Computed values

Ca2CdCo3 in R-3m, #166
functional: r²SCAN+rVV10
volume: 17.7 Å³/atom

As4CaLaNi4 in P4/mmm, #123
functional: r2SCAN meta-GGA
bulk modulus: 98 GPa

Ni6ZnIn in P-6m2
functional: DFT (PBEsol)
density of states within about 0.2 eV of the Fermi level: 1.147 states/eV per atom
spin polarisation near the Fermi level: -52.61 %
largest spin moment on one atom: 0.301 μB

Hf2SnS2Se4 in P3m1
functional: GLLB-SC
mean electron effective mass: 0.49 m_e